DFT results

CoH(PF₃)₃ on the Si-terminated (111) surface of CoSi₂ | rev-vdW-DF2 (remark: this method missed its lab check) | formation energy (reference phases: Co(s), HF(g), PH₃(g), H₂(g)) -7.02 eV
Si(NMe2)4 adsorbed on α-cristobalite SiO2(101) with 4.9 single silanols per nm², coverage 0.61 per nm², intact | r2SCAN+rVV10 | shortest H-bond distance r(H···N), surface O-H donor 1.65 Å | maximum change in Si–N bond length upon adsorption 0.041 Å | maximum change in C–N bond length upon adsorption 0.022 Å
polar orthorhombic (Pca21) ZrO2 with Al on 6.25% of the cation sites and compensating vacancies on 1.56% of the O sites, (111) film at +2% biaxial strain, one quasi-random Zr30Al2O63 cell, single domain, axis 1 the long one and 3 along the polarization as counted from fluorite | r2SCAN+rVV10 (remark: not checked against measurements; the polar phase is strongly distorted) | elastic constant C44 67 GPa | elastic constant C55 6 GPa | elastic constant C66 73 GPa
the aqueous cleavage of the Si-N bond of Si(SiH3)(NH2)2-NHSiH3 (a cluster model of silicon-rich nitride) by water (helped by H3PO4), 3 further explicit waters, etchant at 1 mol/L, an alternative to the lowest path found, associative path | PBE0-D3(BJ)/SMD//B3LYP-D4 (remark: this method missed its lab check; ωB97M-V's Si-N barriers are far below those from measured etch rates) | activation free energy at 25 °C (largest rise from the reactants or any earlier minimum) 66.9 kJ/mol
180° domain wall on (010) in polar orthorhombic (Pca21) Hf₀.₅Zr₀.₅O₂, with the tetragonal pattern kept and the polar layers in register, cations ordered in planes that alternate along c, at -1% biaxial strain across the polar axis | r2SCAN+rVV10 (remark: not checked against measurements) | wall energy 410.1 mJ/m² | areal energy barrier for the whole domain wall to move by one step, oxygen not leaving its cation tetrahedron 29.5 mJ/m² | field that eliminates the Peierls barrier for rigid wall motion at 0 K, with oxygen retained in its cation tetrahedron 2.3 MV/cm | ΔP across the wall (O staying in its cation tetrahedron) 114.2 μC cm⁻² | expansion perpendicular to the domain wall 9 pm
amorphous oxide with a metal composition of In:Ga:Zn = 4:2:3, In atom (bonded to 5 O at 2.07 to 2.20 Å), defect-free, melt-quenched sample 2 | LAK on r2SCAN geometries (remark: such values missed their lab check, which had only other elements; a learned potential made the glass) | ¹¹⁵In NQCC (C_Q) -169 MHz
P replacing Cu at the (211) twin in θ CuAl₂, 1 solute atom per 0.74 nm² | r2SCAN (remark: not checked against measurements) | change in ideal work of separation per segregant atom, Rice-Wang thermodynamic model, segregant at its most favourable site on either fracture surface (negative if embrittling) -1.47 eV | solute-induced change in work of separation, with the solute at its most stable site on either fracture surface -0.32 J m-2 | surface segregation energy from a substitutional site in bulk CuAl₂, solute at its most stable site on either fracture surface (negative if bound) -1.69 eV
gas-phase dissociative electron attachment e⁻ + Hf(vinyl)Cl3 → Hf(vinyl)Cl2⁻ + Cl | ωB97M-V//ωB97X-D3(BJ) (remark: not checked against measurements) | Eth (thermochemical, 0 K) 4.00 eV
β-silicon carbide, Gd_Si, q = -1, n_def = 1 × 10²⁰ cm⁻³, no scattering by free carriers | r2SCAN + T-matrix and Boltzmann transport (remark: this method missed its lab check on dopants that give free carriers; the defect's scattering is probably a little low) | mean phonon-defect scattering rate τ⁻¹ at a frequency of 2 THz 4.9 ns⁻¹ | mean phonon-defect scattering rate τ⁻¹ at a frequency of 3 THz 420 ns⁻¹ | mean phonon-defect scattering rate τ⁻¹ at a frequency of 4 THz 230 ns⁻¹ | mean phonon-defect scattering rate τ⁻¹ at a frequency of 6 THz 74 ns⁻¹ | mean phonon-defect scattering rate τ⁻¹ at a frequency of 8 THz 100 ns⁻¹ | mean phonon-defect scattering rate τ⁻¹ at a frequency of 12 THz 74 ns⁻¹
an interstitial O2 molecule in amorphous InGaZnO4 (cooled at 270 K/ps), charge -2, as a peroxide ion, with O bonded to In at 2.23 Å, In at 2.39 Å, and O bonded to Ga at 2.00 Å, Ga at 2.20 Å, Ga at 2.25 Å | r2SCAN (remark: a learned potential made the glass) | bond length d(O-O) 1.487 Å | wavenumber of the highest harmonic normal mode of the defect in a frozen host 860 cm^-1 | mean q_Bader of that O -0.73 e
P on S's site in free-standing monolayer 1T-HfS2 | rev-vdW-DF2 (remark: such values missed their lab check) | (2+/+) double donor level above the valence band -0.40 eV | (2+/+) double donor level below the conduction band 1.63 eV | defect level ε(+2/+1) with respect to the vacuum level -6.92 eV | (+/-) transition level above the valence band 0.21 eV | (+/-) transition level below the conduction band 1.01 eV | defect level ε(+1/-1) with respect to the vacuum level -6.31 eV
HfO₂/SiO₂ bilayer on (001)-oriented Si₀.₇₅Ge₀.₂₅ epitaxially strained to the Si lattice, O atom (bonded to 2 Si at 1.61 to 1.68 Å with an angle of 139°; 1.6 Å from the defect's centre; 0.2 Å into the Si0.75Ge0.25 from the Si0.75Ge0.25/SiO2 interface at the channel's upper face) at a Si dangling bond (backed by one Ge, one O and one Si) (charge +1; 0.9 Å into the Si0.75Ge0.25 from the Si0.75Ge0.25/SiO2 interface at the channel's upper face) in a stack | HSE06 ΔSCF (remark: atoms' shifts narrowly missed their lab check; one small model of the interface; the alloy is an ordered stand-in; includes this model's interface dipole) | ΔBE of O 1s (reference: mean line inside the a-SiO₂ on top of the channel, defect absent) -0.36 eV
the gas-phase dissociative electron attachment e⁻ + BClI2 → BClI⁻ + I | r2SCAN-D4//ωB97X-D3(BJ) (remark: not checked against measurements) | Eth (thermochemical, 0 K) 1.79 eV
H loss from SiH₃N(C(CH₃)(NCH₃))(CH₃)* to give SiH₂N(C(CH₃)(NCH₃))(CH₃)* + H* on the Ru(101̄5) facet | r2SCAN+rVV10//rev-vdW-DF2 (remark: the same calculation in rev-vdW-DF2 missed its lab check; it probably has a faster way to split) | activation energy from the adsorbed reactant 0.04 eV | transition-state energy relative to the gas-phase reactant -5.23 eV
wurtzite ZnO with 16.7% Li and 16.7% B on the cation sublattice, zero stress, one Zn₃₂Li₈B₈O₄₈ special quasirandom structure (SQS), single-domain | r2SCAN+rVV10 (remark: this method missed its lab check) | piezoelectric strain constant d33 16.0 pm/V | piezoelectric strain constant d31 -6.9 pm/V | piezoelectric strain constant d15 -10.2 pm/V | substrate-clamped piezoelectric response d33,f along c 8.92 pm/V
wurtzite aluminum nitride (space group P6₃mc, hexagonal), Oᵢ, q = -2, defect density 1×10²⁰ cm⁻³, without phonon-carrier scattering, orientational average | HSE06 (partly with r2SCAN force constants) + T-matrix and Boltzmann transport (remark: the same calculation in r2SCAN missed its lab check on dopants that give free carriers; the defect's scattering is probably a little low) | 300 K lattice thermal conductivity with phonon MFPs boundary-limited to 20 nm 25.5 W m⁻¹ K⁻¹ | 300 K lattice thermal conductivity with phonon MFPs boundary-limited to 100 nm 47.3 W m⁻¹ K⁻¹ | 300 K lattice thermal conductivity with phonon MFPs boundary-limited to 1000 nm 72.5 W m⁻¹ K⁻¹
bare monoclinic HfO2(-111), C atom (bonded to 3 H and C) of intact adsorbed EtSH, coverage 0.76 per nm² | r2SCAN on r2SCAN+rVV10 geometries (remark: at best metastable, as a reacted form is lower) | net Bader charge of the carbon atom in the ground state 0.01 e | q_Bader(C) with the core hole (hole charge included) -1.11 e | adsorbate's uptake of Bader electrons in response to core ionisation (overstates the charge transfer) 0.12
Σ21 (111) twist grain boundary in fluorite NiSi2 | LAK + Landauer transport (remark: the same calculation in r2SCAN missed its lab check on pure metals' clean boundaries) | specific resistance (resistance × area) 3.96 fΩ m² | average electron reflection coefficient 68.6 % | Landauer conductance divided by cross-sectional area 0.1730 ×10¹⁵ S/m²
amorphous Ga₂O₃ network, one H2 molecule, at one cell's limiting aperture, a ring window of 4 Ga and 4 O atoms, centered 1.98 Å from the closest atom of the undeformed glass, nearest contact H–O 1.89 Å | r2SCAN on r2SCAN+rVV10 geometries (remark: not checked against measurements; a learned potential made the glass; for the intact gas, which may also react with the glass; a lower site may be missing) | diffusion energy barrier ΔE_diff (top of the easiest pathway through the glass, with the lowest-energy site as zero) 1.22 eV
hafnon (hafnium silicate), F_O, charge state 0, total spin 1/2, point group approx. Cs | r2SCAN on HSE06 geometries (remark: this charge is never the stable one) | N↑ − N↓ summed over all F atoms 0.00 electrons | N↑ − N↓ summed over all Hf atoms 0.05 electrons | N↑ − N↓ summed over all O atoms 0.41 electrons | N↑ − N↓ summed over all Si atoms 0.54 electrons
ZrCp2Me2 adsorbed on bare Cu(111), adsorbed as the whole molecule, 1.14 per square nanometre | r2SCAN+rVV10 | shortest H-Cu bond length between adsorbate and surface 1.97 Å | maximum change in Zr–C bond length upon adsorption 0.040 Å | maximum change in C–H bond length upon adsorption 0.022 Å
corundum (alumina), Re_Al, RTA at 300 K, q = +1, S = 3/2, n_def = 1×10²⁰ cm⁻³, without phonon–carrier scattering | PBEsol (partly with r2SCAN force constants) + T-matrix and Boltzmann transport (remark: the same calculation in r2SCAN missed its lab check on dopants that give free carriers; the defect's scattering is probably a little low; leaves out scattering by the defect's spin or reorientation; may not be converged in the phonon mesh) | phonon frequency at 50% cumulative lattice thermal conductivity 5.2 THz | phonon mean free path at 50% cumulative thermal conductivity 26 nm
Ga incorporated at one Ru lattice site in the surface plane of RuAl(110) with mixed Al–Ru termination | BEEF-vdW on rescaled rev-vdW-DF2 geometries (remark: the same calculation in rev-vdW-DF2 missed its lab check on pure metals) | E_subst for Ga replacing Ru, with μ(Ga) = E(GaH₃, gas) − (3/2)E(H₂, gas) and μ(Ru) = E(solid Ru) per atom -2.16 eV | seg. energy (ref. like site at depth 4.2 Å, negative favors this site) -1.44 eV
pair of neutral Ti and Y atoms in vacuum, lowest state found, head-on (180° c.m. scattering), c.m. energies | scalar-relativistic ωB97M-V (remark: not checked against measurements) | turning-point distance for a collision energy of 1000 eV 0.570 Å | turning-point distance for a collision energy of 3000 eV 0.3914 Å
Au₅K (space group P6/mmm, hexagonal), r2SCAN lattice parameters and atomic positions | PBEsol + Boltzmann transport with a constant mean free path (remark: the same calculation in r2SCAN missed its lab check) | low-field Hall coefficient R0 for H ∥ a at T = 295 K -2.03 ×10⁻¹⁰ m³/C | ordinary weak-field Hall coefficient at 295 K with the field along the c axis (negative for electron-like carriers) -4.14 ×10⁻¹⁰ m³/C | ordinary Hall coefficient R0 in the weak-field limit at 295 K, averaged over directions (negative for electron-like carriers) -2.73 ×10⁻¹⁰ m³/C
Sr-doped monoclinic HfO₂ (P21/c) with Sr on 6.25% of cation sites and charge-compensating vacancies on 3.12% of O sites, 0% biaxial strain relative to the polar phase's (111) plane, lowest-energy orientation for this phase, one Hf₃₀Sr₂O₆₂ SQS cell | PBEsol (remark: not checked against measurements; the monoclinic phase is strongly distorted) | minimum pseudocubic lattice parameter 5.085 Å | median of the three pseudocubic lattice parameters 5.181 Å | longest pseudocubic axis 5.386 Å
gaseous Cr(CO)4, name: tetracarbonylchromium | ωB97M-V//ωB97X-D3(BJ) | Cr 3d AO contribution to the ionized MO (vertical ionization) 74 % | O 2p AO contribution to the ionized MO (vertical ionization) 15 % | C 2p AO contribution to the ionized MO (vertical ionization) 9 % | RMS radius of the orbital vacated by vertical ionization 1.5 Å
MoOI2 adsorbed on Mo(111) | detailed balance with unit sticking on optB88-vdW//rev-vdW-DF2 (remark: the same calculation in rev-vdW-DF2 missed its lab check on binding energies; a bond is so stretched that an adsorbate may be little more than its pieces) | base-10 logarithm of the desorption rate constant in s⁻¹ at 200 °C -56.4 | base-10 logarithm of the desorption rate constant in s⁻¹ at 300 °C -43.3 | base-10 logarithm of the desorption rate constant in s⁻¹ at 400 °C -34.1
aqueous Ge-Si oxidation by CH3CO3H (SiGe cluster model: GeF₃-SiH₃), stepwise oxidation mechanism, 3 additional explicit waters, etchant concentration 1 mol/L | B3LYP-D4/C-PCM (remark: this method missed its lab check; ωB97M-V's barriers for Ge and SiGe are far above those from measured etch rates) | free-energy increase ΔG at 25 °C between the two states identified by ωB97M-V as setting the barrier 50.8 kJ/mol
Ge(111) surface with each topmost Ge atom bonded to one F atom, etch step (*Ge)2GeF2 + HF(g) → (*Ge)GeF3 + *GeH (HF breaking the Ge-Ge back bond; once the site has reacted with 1 F2), supercell cross-section 1.25 nm² | RPBE//r2SCAN+rVV10 (remark: r2SCAN+rVV10 missed its lab check on barriers; an adsorbed atom starts beneath the surface; other bonds change too) | activation energy from the adsorbed state 0.99 eV | transition-state energy relative to the separated reactants 1.02 eV | Ea (reverse) 0.62 eV | effective activation energy Ea,eff (greatest rise from any state to any later state) 1.02 eV
TiCl₄/C54-TiSi₂(131) (Si/Ti-terminated, axis convention a < b < c) | RPBE//rev-vdW-DF2 (remark: the same calculation in rev-vdW-DF2 missed its lab check) | adsorption energy (negative values indicate binding) -1.53 eV | formation energy referenced to solid Ti and gas-phase HCl and H₂ -6.20 eV
Si-N bond-breaking reaction in wet etching of silicon nitride by aqueous HF plus H₃O⁺ (cluster model Si(NH₂)₂F-NH₂), microsolvated by 3 additional H2O, c(preassociated etchant) = 1 mol/L, associative path | ωB97M-V/SMD//B3LYP-D4 (remark: this method missed its lab check; a lower path may exist; ωB97M-V's Si-N barriers are far below those from measured etch rates) | gas-phase electronic energy term in the Gibbs free energy barrier ΔG‡ at 25 °C 42.5 kJ/mol | implicit solvation term in ΔG‡ (25 °C) 21.8 kJ/mol | ΔZPE‡ at 25 °C -9.3 kJ/mol | thermal enthalpy contribution to ΔG‡ at 25 °C 3.0 kJ/mol | entropic component of the activation free energy (−TΔS, 25 °C) -6.2 kJ/mol